Calculated properties

1. amorphous AlOF, ligand transfer F* + CCl4 → Cl* + CFCl3, which hands Cl to a top Al atom (originally bonded to 4 F and 2 O), 1.39 nm² cell: RPBE//r²SCAN+rVV10 (remark: not checked against measurements; includes a rearrangement after desorption; one site of one small amorphous model; the starting site has a lower form) product desorption energy -1.46 eV
2. amorphous Si₂N₂O with surface concentrations [NH₂] = 1.7 nm⁻², [OH] = 3.4 nm⁻² and [NH] = 3.4 nm⁻², etch step (*NH)(*O)SiF2 + HF(g) + NH3(g) → (*NH)SiF3 + *OH + NH3(g) (HF breaking the Si-O back bond, with NH3 as the proton's relay; once the site has reacted with 1 HF), at the Si initially bonded to F at 1.58 and 1.60 Å, O at 1.62 Å and N at 1.68 Å, breaking its 1.62 Å bond, 1.18 nm² cell: r²SCAN+rVV10 (remark: not checked against measurements; a better way to the gas may need less; its edge-sharing tetrahedra may be unusually reactive; one patch of a glass that a learned potential made; one site of one small amorphous model; the surface is metastable, as it has a lower form) desorption energy of the gas-phase product 0.30 eV
3. β-phase Ga₂O₃(010) surface after hydroxylation, with areal densities of 5.8 nm⁻² for terminal OH and 5.8 nm⁻² for bridging OH, reaction O-SnMe(NMe2)2* + H2O → O-SnMe(NMe2)(OH)* + HNMe2 (co-reactant's ligand exchange; following O-H* + SnMe(NMe2)3 → O-SnMe(NMe2)2* + HNMe2; the grafted Sn is bonded to one O and one OH of the surface), 1.37 nm² supercell: HSE06-D3(BJ)//r²SCAN+rVV10 (remark: not checked against measurements; includes a rearrangement after desorption) desorption energy of the gaseous product -0.26 eV
4. amorphous SiO₂ surface with 1.4 free OH/nm², etch step (*O)2Si(OH)2 + H2O(g) + H2O(g) → (*O)Si(OH)3 + *OH + H2O(g) (H2O breaking the Si-O back bond, with a second H2O as the proton's relay; once the site has reacted with 1 H2O), at the silicon atom originally bound to oxygen at 1.61, 1.63, 1.63 and 1.64 Å, with the 1.61 Å bond being cleaved, 1.45 nm² slab model: rev-vdW-DF2//r²SCAN+rVV10 (remark: not checked against measurements; a better way to the gas may need less; one patch of a glass that a learned potential made; one site of one small amorphous model; the surface is metastable, as it has a lower form) desorption energy of the gas-phase product 0.37 eV
5. a-Si₃N₄ (NH₂ areal density = 4.3 nm⁻², NH areal density = 4.3 nm⁻²), etch step (*N)2(*NH)SiF + HF(g) + HF(g) → (*N)(*NH)SiF2 + *NH + HF(g) (HF breaking the Si-N back bond (to *N), with a second HF as the proton's relay), Si site, starting coordination 1 F (1.61 Å) + 3 N (1.70, 1.78, 1.82 Å), rupture of the 1.78 Å bond, lateral cell area 1.16 nm²: r²SCAN+rVV10 (remark: not checked against measurements; a better way to the gas may need less; its edge-sharing tetrahedra may be unusually reactive; one patch of a glass that a learned potential made; one site of one small amorphous model; the surface is metastable, as it has a lower form) desorption energy of the gas-phase product 0.57 eV
6. amorphous Al₂O₃ surface with 7.2 OH nm⁻², etch step *Al + *OH + HI(g) → *Al-I + H2O(g) (HI turning OH into H2O), 1.11 nm² supercell: rev-vdW-DF2//r²SCAN+rVV10 (remark: not checked against measurements; a better way to the gas may need less; one patch of a glass that a learned potential made; other bonds change too; the surface is metastable, as it has a lower form) product desorption energy 0.55 eV